Computed values

An O atom (bonded to 4 Zn at 1.88 to 2.06 Å) in amorphous InGaZnO4 with a low mass density of 5.24 g cm⁻³ (sample 5, generated by quenching, no defect introduced) was studied in HSE06 on r2SCAN geometries (remark: such values missed their lab check; a learned potential made the glass), where its oxygen-17 quadrupolar coupling C_Q equals 1.13 MHz. An O atom (bonded to 2 In and 2 Zn; 3.66 Å from the defect) at interstitial H (charge -1; as H on metal; nearest metals Zn at 1.7 Å, In at 1.9 Å, In at 3.0 Å, In at 3.3 Å and Ga at 3.4 Å) in amorphous In-Ga-Zn-O (In:Ga:Zn = 3:1:1) was studied in DFT-r2SCAN (remark: such values missed their lab check; a learned potential made the glass; usually not the lowest form at this charge), where its oxygen-17 quadrupolar coupling C_Q equals -3.06 MHz and its electric field gradient asymmetry parameter equals 0.78. An O atom (bonded to 1 In and 3 Zn at 1.99 to 2.37 Å) in amorphous In-Ga-Zn oxide (In:Ga:Zn = 1:1:4) (defect-free, quenched sample 4) was studied in LAK on r2SCAN geometries (remark: such values missed their lab check; a learned potential made the glass), where its oxygen-17 quadrupolar coupling C_Q equals -2.72 MHz. Within LAK on r2SCAN geometries, an O atom (bonded to 3 In and 1 Zn; 2.68 Å from the defect) at interstitial H (charge -1; as H on metal; nearest metals In at 1.9 Å, In at 2.0 Å, Zn at 3.1 Å, Zn at 3.2 Å and In at 3.3 Å) in amorphous In-Ga-Zn oxide (In:Ga:Zn = 2:1:2) (remark: such values missed their lab check; a learned potential made the glass; the structure isn't a minimum in HSE06; usually not the lowest form at this charge) is found to have an oxygen-17 quadrupolar coupling C_Q of 3.71 MHz.